Computed values

crystal	case	functional	remark	result
otherwise Cl-terminated Si(001)-(2×1)	reaction B(CH3)3(g) → B(CH3)2* + CH3* (dissociative adsorption) at the two atoms of one dimer (bare Si and bare Si), 2.36 nm² supercell	transition-state theory on HSE06-D3(BJ)//r2SCAN+rVV10 with a ωB97M-V cluster correction	r2SCAN+rVV10 missed its lab check on barriers	log10 of the rate constant (s⁻¹) for reaction from the adsorbed state at 800 °C 10.0; log10 of the rate constant (s⁻¹) for reaction from the adsorbed state at 1000 °C 10.1
α-cristobalite SiO2(101) with 4.9 single silanols per nm²	reaction O-Ta(NMe2)4* + H2S → O-Ta(NMe2)3(SH)* + HNMe2 (co-reactant's ligand exchange; following O-H* + Ta(NMe2)5 → O-Ta(NMe2)4* + HNMe2; the grafted Ta is bonded to one O of the surface), 1.63 nm² cell	transition-state theory on rev-vdW-DF2//r2SCAN+rVV10	r2SCAN+rVV10 missed its lab check on barriers; a lower path may exist	log10 of the rate constant (s⁻¹) for reaction from the adsorbed state at 400 °C 10.8
Si$_{0.5}$Ge$_{0.5}$(100)-(2×1) slab whose dimer atoms each carry one H	reaction Si-H* + InMe3 → Si-InMe2* + CH4 (ligand exchange on a hydrogen-ended surface), 1.22 nm² surface cell	transition-state theory on r2SCAN+rVV10	not checked against measurements; one random arrangement of the alloy	log10 of the rate constant in s⁻¹ from the adsorbed state at 300 °C 3.6; log10 of the rate constant in s⁻¹ from the adsorbed state at 400 °C 4.9
β-Si$_3$N$_4$(0001) functionalized with 6.0 NH$_2$ and 6.0 NH per square nanometer	reaction N-H* + Al(OiPr)3 → N-Al(OiPr)2* + iPrOH (first ligand exchange), 1.50 nm² supercell	transition-state theory on HSE06-D3(BJ)//r2SCAN+rVV10 with a ωB97M-V cluster correction	r2SCAN+rVV10 missed its lab check on barriers; the products lie above the transition state	log10 of the rate constant (s⁻¹) for reaction from the adsorbed state at 100 °C -2.7; log10 of the rate constant (s⁻¹) for reaction from the adsorbed state at 200 °C 0.7; log10 of the rate constant (s⁻¹) for reaction from the adsorbed state at 300 °C 2.8; log10 of the rate constant (s⁻¹) for reaction from the adsorbed state at 400 °C 4.4
slab of Ge(111) whose top-layer atoms are each capped with one H	etch step (*Ge)2GeF2 + HF(g) + HF(g) → (*Ge)GeF3 + *GeH + HF(g) (HF breaking the Ge-Ge back bond, with a second HF as the proton's relay; once the site has reacted with 1 HF), 1.25 nm² surface cell	transition-state theory on rev-vdW-DF2//r2SCAN+rVV10	r2SCAN+rVV10 missed its lab check on barriers; a lower path may exist	log10 of the rate constant in s⁻¹ for reaction from the adsorbed state at 25 °C -24.5; log10 of the rate constant in s⁻¹ for reaction from the adsorbed state at 250 °C -9.1; log10 of the rate constant in s⁻¹ for reaction from the adsorbed state at 600 °C -0.9
clean AlAs(110)	reaction Mg (adatom) + Al (top layer) → Mg (top layer) + Al (adatom) (an adatom's exchange into the top layer), 1.36 nm² cell	transition-state theory on RPBE//r2SCAN+rVV10	not checked against measurements	common logarithm of the reaction rate constant over the barrier (s⁻¹) at T = 400 °C 3.3; common logarithm of the reaction rate constant over the barrier (s⁻¹) at T = 550 °C 5.1; common logarithm of the reaction rate constant over the barrier (s⁻¹) at T = 700 °C 6.4
hydroxylated α-Al2O3(0001), with 15.3 bridging OH per nm²	reaction O-H* + (O)2Al(OiPr)* → (O)3Al* + iPrOH (later ligand exchange; following O-H* + AlMe2(OiPr) → O-AlMe(OiPr)* + CH4 and then O-H* + O-AlMe(OiPr)* → (O)2Al(OiPr)* + CH4; the grafted Al is bonded to two O and one OH of the surface), 1.37 nm² cell	transition-state theory on RPBE//r2SCAN+rVV10	r2SCAN+rVV10 missed its lab check on barriers; the products lie above the transition state	common logarithm of the reaction rate constant over the barrier (s⁻¹) at T = 100 °C 4.4; common logarithm of the reaction rate constant over the barrier (s⁻¹) at T = 200 °C 6.2; common logarithm of the reaction rate constant over the barrier (s⁻¹) at T = 300 °C 7.4; common logarithm of the reaction rate constant over the barrier (s⁻¹) at T = 400 °C 8.2
clean InP(110)	reaction H2S → SH* + H* (dissociative adsorption), 1.47 nm² surface cell	transition-state theory on rev-vdW-DF2//r2SCAN+rVV10	r2SCAN+rVV10 missed its lab check on barriers	log10 of the rate constant in s⁻¹ from the adsorbed state at 300 °C 6.2; log10 of the rate constant in s⁻¹ from the adsorbed state at 400 °C 7.2
hydroxylated monoclinic HfO2(-111), with 2.3 terminal OH and 2.3 bridging OH per nm²	reaction O-H* + BCl3 → O-BCl2* + HCl (first ligand exchange), 1.31 nm² cell	transition-state theory on r2SCAN+rVV10	this method missed its lab check on barriers; a higher saddle may lie on the way; other bonds change too; the products lie above the transition state; the saddle may be that of another motion	log10 of the rate constant (s⁻¹) for reaction from the adsorbed state at 100 °C 4.2; log10 of the rate constant (s⁻¹) for reaction from the adsorbed state at 200 °C 6.4; log10 of the rate constant (s⁻¹) for reaction from the adsorbed state at 300 °C 7.8; log10 of the rate constant (s⁻¹) for reaction from the adsorbed state at 400 °C 8.8
otherwise clean GaAs(001) c(4×4)α	reaction Cl* + H* → HCl(g) (recombinative desorption) at the two atoms of one dimer (Ga-Cl and As-H), dimer located midway along its block, lateral cell area 1.28 nm²	transition-state theory on HSE06-D3(BJ)//r2SCAN+rVV10	r2SCAN+rVV10 missed its lab check on barriers	common logarithm of the reaction rate constant over the barrier (s⁻¹) at T = 400 °C 4.8; common logarithm of the reaction rate constant over the barrier (s⁻¹) at T = 550 °C 6.3; common logarithm of the reaction rate constant over the barrier (s⁻¹) at T = 700 °C 7.3
clean (110) face of GaSb	reaction Zn(CH3)2(g) → ZnCH3* + CH3* (dissociative adsorption; ZnCH3 goes to the Sb atom and CH3 to the Ga atom) at two bonded surface atoms (bare Ga and bare Sb), 1.58 nm² surface cell	transition-state theory on HSE06-D3(BJ)//r2SCAN+rVV10	r2SCAN+rVV10 missed its lab check on barriers	log10 of the rate constant in s⁻¹ from the adsorbed state at 400 °C 10.4; log10 of the rate constant in s⁻¹ from the adsorbed state at 550 °C 10.7; log10 of the rate constant in s⁻¹ from the adsorbed state at 700 °C 11.0
AlN(11$\bar{2}$0), otherwise clean	reaction C2H5* + H* → C2H6(g) (recombinative desorption) at two bonded surface atoms (Al-C2H5 and N-H), 1.07 nm² supercell	transition-state theory on RPBE//r2SCAN+rVV10	r2SCAN+rVV10 missed its lab check on barriers	decadic logarithm of the unimolecular rate constant in s⁻¹ for barrier crossing at 1100 °C 8.1; decadic logarithm of the unimolecular rate constant in s⁻¹ for barrier crossing at 1350 °C 8.9; decadic logarithm of the unimolecular rate constant in s⁻¹ for barrier crossing at 1600 °C 9.5
otherwise clean GaN(11-20)	reaction N2H4(g) + C2H5* → N2H3* + C2H6(g) (exchange with a surface group; the molecule's H atom bonds to the surface group's C atom, and the rest of the molecule stays on the surface) at a surface Ga atom, a neighbouring N bears H, 1.14 nm² cell	transition-state theory on ωB97M-V//r2SCAN+rVV10	not checked against measurements	log10 of the rate constant in s⁻¹ from the adsorbed state at 700 °C 4.0; log10 of the rate constant in s⁻¹ from the adsorbed state at 900 °C 5.6; log10 of the rate constant in s⁻¹ from the adsorbed state at 1100 °C 6.7
bare rutile TiO2(110)	reaction N2H4 → NHNH2* + H* (dissociative adsorption), 1.15 nm² cell	transition-state theory on r2SCAN+rVV10	this method missed its lab check on barriers; sensitive to the slab's thickness	log10 of the rate constant in s⁻¹ from the adsorbed state at 100 °C 6.3; log10 of the rate constant in s⁻¹ from the adsorbed state at 200 °C 7.6; log10 of the rate constant in s⁻¹ from the adsorbed state at 300 °C 8.5; log10 of the rate constant in s⁻¹ from the adsorbed state at 400 °C 9.1
otherwise clean Ge(001)-2×1 in which one Ga atom replaces the first atom's dimer partner	reaction Cl* + H* → HCl(g) (recombinative desorption) at neighbouring atoms of two dimers in one row (Ge-Cl and Ge-H), 2.56 nm² surface cell	transition-state theory on RPBE//r2SCAN+rVV10	r2SCAN+rVV10 missed its lab check on barriers; the saddle may be that of another motion	common logarithm of the reaction rate constant over the barrier (s⁻¹) at T = 300 °C 0.5; common logarithm of the reaction rate constant over the barrier (s⁻¹) at T = 400 °C 2.5; common logarithm of the reaction rate constant over the barrier (s⁻¹) at T = 500 °C 4.0
bilayer-stepped 4H-SiC(0001), otherwise H-saturated	reaction SiH3* + H* → SiH2* + H2(g) (elimination from an adsorbed fragment; the group's H leaves with the other site's H) at an atom of a step's edge and a top atom bonded to it (C-SiH3 and Si-H), 2.62 nm² surface cell	transition-state theory on ωB97M-V//r2SCAN+rVV10	not checked against measurements	lg(k/s⁻¹), path start → TS, at 1100 °C 1.1; lg(k/s⁻¹), path start → TS, at 1350 °C 3.0; lg(k/s⁻¹), path start → TS, at 1600 °C 4.5
fluorinated wurtzite ZnO(10$\bar{1}$0) with 11.9 F/nm²	ligand transfer F* + TiBr4 → Br* + TiFBr3, which hands Br to a top Zn atom (originally bonded to 4 F and 1 O), 1.34 nm² surface cell	transition-state theory on rev-vdW-DF2//r2SCAN+rVV10	r2SCAN+rVV10 missed its lab check on barriers; a higher saddle may lie on the way; a ligand has nearly transferred in the adsorbed state; a lower path may exist; the barrier may be largely the molecule's release from another site; the surface is metastable, as it has a lower form	log10 of the rate constant (s⁻¹) from the adsorbed state at 150 °C 8.6; log10 of the rate constant (s⁻¹) from the adsorbed state at 250 °C 9.6; log10 of the rate constant (s⁻¹) from the adsorbed state at 350 °C 10.3
hydroxylated m-ZrO$_2$($\bar{1}$11) slab carrying 4.5 bridging OH groups per square nanometre	reaction O-H* + (O)2Zr(NEtMe)2* → (O)3Zr(NEtMe)* + HNEtMe (later ligand exchange; following O-H* + Zr(NEtMe)4 → O-Zr(NEtMe)3* + HNEtMe and then O-H* + O-Zr(NEtMe)3* → (O)2Zr(NEtMe)2* + HNEtMe; the grafted Zr is bonded to four O of the surface), 1.33 nm² supercell	transition-state theory on r2SCAN+rVV10	this method missed its lab check on barriers; may be largely strain; the products lie above the transition state	log k (k in s⁻¹) for crossing the barrier from an intermediate, 100 °C 4.4; log k (k in s⁻¹) for crossing the barrier from an intermediate, 200 °C 6.1; log k (k in s⁻¹) for crossing the barrier from an intermediate, 300 °C 7.2; log k (k in s⁻¹) for crossing the barrier from an intermediate, 400 °C 8.0
hydroxylated rutile SnO$_2$(110) with 4.7 terminal OH and 4.7 μ-OH per nm²	reaction O-H* + O-GaEt2* → (O)2GaEt* + C2H6 (later ligand exchange; following O-H* + GaEt3 → O-GaEt2* + C2H6; the grafted Ga is bonded to one O and one OH of the surface), 1.29 nm² surface cell	transition-state theory on HSE06-D3(BJ)//r2SCAN+rVV10	r2SCAN+rVV10 missed its lab check on barriers; a lower path may exist; other bonds change too; sensitive to the slab's thickness	common logarithm of the reaction rate constant over the barrier (s⁻¹) at T = 100 °C -4.1; common logarithm of the reaction rate constant over the barrier (s⁻¹) at T = 200 °C -0.6; common logarithm of the reaction rate constant over the barrier (s⁻¹) at T = 300 °C 1.6; common logarithm of the reaction rate constant over the barrier (s⁻¹) at T = 400 °C 3.2